At the r²SCAN level, Na₃Zn₂O₄ (space group Pnnm, No. 58) shows a Bader partial charge averaged over Na sites of 0.86 e, a Bader partial charge averaged over Zn sites of 1.24 e and a Bader partial charge averaged over O sites of -1.27 e.
At the r2SCAN+rVV10 level, K3SmDy2S6 (space group C2/m) shows a Bader partial charge averaged over K sites of 0.80 e, a Bader partial charge averaged over Sm sites of 1.95 e, a Bader partial charge averaged over Dy sites of 1.97 e and a Bader partial charge averaged over S sites of -1.38 e.
According to r²SCAN, CuInZrTe₂S (space group Cmcm, No. 63) has a Bader partial charge averaged over Cu sites of 0.29 e, a Bader partial charge averaged over In sites of 0.67 e, a Bader partial charge averaged over Zr sites of 1.86 e, a Bader partial charge averaged over Te sites of -0.84 e and a Bader partial charge averaged over S sites of -1.14 e.
At the r2SCAN+rVV10 level, Rb₃K₄LiCl₈ (space group C2/m, No. 12) shows a Bader partial charge averaged over Rb sites of 0.84 e, a Bader partial charge averaged over K sites of 0.85 e, a Bader partial charge averaged over Li sites of 0.94 e and a Bader partial charge averaged over Cl sites of -0.86 e.
At the r²SCAN level, ordered Zr₀.₅Ti₀.₅O₂ (space group I4₁md, No. 109) shows a Bader partial charge averaged over Zr sites of 2.70 e, a Bader partial charge averaged over Ti sites of 2.38 e and a Bader partial charge averaged over O sites of -1.27 e.
According to r²SCAN, Zr₄Bi₂Sb (space group I4̄2d, No. 122) has a Bader partial charge averaged over Zr sites of 1.11 e, a Bader partial charge averaged over Bi sites of -1.43 e and a Bader partial charge averaged over Sb sites of -1.59 e.
At the r²SCAN level, AgPtO₃ (space group R3̄, No. 148) shows a Bader partial charge averaged over Ag sites of 0.89 e, a Bader partial charge averaged over Pt sites of 1.72 e and a Bader partial charge averaged over O sites of -0.87 e.
At the r²SCAN level, CsNF6 (space group R-3m) shows a Bader partial charge averaged over Cs sites of 0.96 e, a Bader partial charge averaged over N sites of 1.10 e and a Bader partial charge averaged over F sites of -0.34 e.
At the r²SCAN level, CaNb2O3(PO4)2 (space group C2/c) shows a Bader partial charge averaged over Ca sites of 1.67 e, a Bader partial charge averaged over Nb sites of 2.97 e, a Bader partial charge averaged over P sites of 3.90 e and a Bader partial charge averaged over O sites of -1.40 e.
According to r²SCAN, Mn₂Ni₉In (space group P4/mmm, No. 123) has a Bader partial charge averaged over Mn sites of 0.68 e, a Bader partial charge averaged over Ni sites of -0.21 e and a Bader partial charge averaged over In sites of 0.53 e.
According to r²SCAN, CoTi₂S₄ (space group Fd3̄m, No. 227) has a Bader partial charge averaged over Co sites of 0.89 e, a Bader partial charge averaged over Ti sites of 1.74 e and a Bader partial charge averaged over S sites of -1.09 e.
At the r2SCAN+U level, G-type cerium disilicate shows a Bader partial charge averaged over Ce sites of 2.24 e, a Bader partial charge averaged over Si sites of 3.31 e and a Bader partial charge averaged over O sites of -1.59 e.
At the r2SCAN+rVV10 level, Ba₂ScInTe₅ (space group Cmc2₁, No. 36) shows a Bader partial charge averaged over Ba sites of 1.41 e, a Bader partial charge averaged over Sc sites of 1.71 e, a Bader partial charge averaged over In sites of 0.79 e and a Bader partial charge averaged over Te sites of -1.07 e.
According to r²SCAN, MgFeRhPd (space group F4̄3m, No. 216) has a Bader partial charge averaged over Mg sites of 1.59 e, a Bader partial charge averaged over Fe sites of 0.60 e, a Bader partial charge averaged over Rh sites of -1.13 e and a Bader partial charge averaged over Pd sites of -1.06 e.
At the r²SCAN level, Hf2SnF11 (space group Ibam) shows a Bader partial charge averaged over Hf sites of 2.95 e, a Bader partial charge averaged over Sn sites of 2.35 e and a Bader partial charge averaged over F sites of -0.75 e.
At the r²SCAN level, ScMgZn4 (space group P6/mmm) shows a Bader partial charge averaged over Sc sites of 1.46 e, a Bader partial charge averaged over Mg sites of 1.55 e and a Bader partial charge averaged over Zn sites of -0.75 e.
According to r²SCAN, Sr2Ir4GeAs3 (space group P-4m2) has a Bader partial charge averaged over Sr sites of 1.39 e, a Bader partial charge averaged over Ir sites of -0.75 e, a Bader partial charge averaged over Ge sites of 0.40 e and a Bader partial charge averaged over As sites of -0.06 e.
According to r2SCAN+rVV10, KBiHgBr6 (space group P312) has a Bader partial charge averaged over K sites of 0.85 e, a Bader partial charge averaged over Bi sites of 1.54 e, a Bader partial charge averaged over Hg sites of 0.80 e and a Bader partial charge averaged over Br sites of -0.53 e.
At the r2SCAN+U level, MgMn4O8 (space group C2/m) shows a Bader partial charge averaged over Mg sites of 1.74 e, a Bader partial charge averaged over Mn sites of 1.93 e and a Bader partial charge averaged over O sites of -1.18 e.
At the r²SCAN level, Na₃PaU₂S₆ (space group C2/m, No. 12) shows a Bader partial charge averaged over Na sites of 0.87 e, a Bader partial charge averaged over Pa sites of 2.05 e, a Bader partial charge averaged over U sites of 1.82 e and a Bader partial charge averaged over S sites of -1.38 e.
At the r²SCAN level, Cr₂NiPd₉ (space group P4/mmm, No. 123) shows a Bader partial charge averaged over Cr sites of 1.03 e, a Bader partial charge averaged over Ni sites of 0.37 e and a Bader partial charge averaged over Pd sites of -0.27 e.
According to r²SCAN, MgNi₄P₂ (space group R3̄m, No. 166) has a Bader partial charge averaged over Mg sites of 1.65 e, a Bader partial charge averaged over Ni sites of -0.06 e and a Bader partial charge averaged over P sites of -0.70 e.
At the r²SCAN level, chondrodite (Mg₅Si₂O₈F₂) shows a Bader partial charge averaged over Mg sites of 1.77 e, a Bader partial charge averaged over Si sites of 3.30 e, a Bader partial charge averaged over O sites of -1.70 e and a Bader partial charge averaged over F sites of -0.91 e.
At the r²SCAN level, La₂Ni₃ (space group Cmce, No. 64) shows a Bader partial charge averaged over La sites of 1.12 e and a Bader partial charge averaged over Ni sites of -0.75 e.
At the r2SCAN+U level, KFe(SO₅)(SO₄) (space group P2₁/m, No. 11) shows a Bader partial charge averaged over K sites of 0.91 e, a Bader partial charge averaged over Fe sites of 2.01 e, a Bader partial charge averaged over S sites of 4.07 e and a Bader partial charge averaged over O sites of -1.23 e.
According to r²SCAN, CaMnFeAs₂ (space group I4̄m2, No. 119) has a Bader partial charge averaged over Ca sites of 1.48 e, a Bader partial charge averaged over Mn sites of 0.70 e, a Bader partial charge averaged over Fe sites of 0.46 e and a Bader partial charge averaged over As sites of -1.32 e.
At the r²SCAN level, Ni4RhZn5 (space group P4/mmm) shows a Bader partial charge averaged over Ni sites of -0.22 e, a Bader partial charge averaged over Rh sites of -0.52 e and a Bader partial charge averaged over Zn sites of 0.28 e.
At the r²SCAN level, Ca₃Rh₆P₅ (space group Pmmn, No. 59) shows a Bader partial charge averaged over Ca sites of 1.39 e, a Bader partial charge averaged over Rh sites of -0.32 e and a Bader partial charge averaged over P sites of -0.45 e.
At the r²SCAN level, Hf2Co4P3 (space group P-62m) shows a Bader partial charge averaged over Hf sites of 1.77 e, a Bader partial charge averaged over Co sites of -0.15 e and a Bader partial charge averaged over P sites of -0.99 e.
According to r²SCAN, RbCo₂Se₃ (space group Cmcm, No. 63) has a Bader partial charge averaged over Rb sites of 0.84 e, a Bader partial charge averaged over Co sites of 0.65 e and a Bader partial charge averaged over Se sites of -0.71 e.
According to r²SCAN, Ag2AlF5 (space group Cmcm) has a Bader partial charge averaged over Ag sites of 0.78 e, a Bader partial charge averaged over Al sites of 2.64 e and a Bader partial charge averaged over F sites of -0.84 e.
According to r²SCAN, YSc₂HfS₆ (space group R3, No. 146) has a Bader partial charge averaged over Y sites of 2.01 e, a Bader partial charge averaged over Sc sites of 1.83 e, a Bader partial charge averaged over Hf sites of 2.20 e and a Bader partial charge averaged over S sites of -1.31 e.